## lattice diffusion of Th in Ir
RPBE+D4 results
remark: the same calculation in r2SCAN missed its lab check
substitutional Th energy relative to the most stable Th site there: 0.00 eV
energy of the Th–vacancy complex on Ir sites above the most stable Th configuration there: 1.32 eV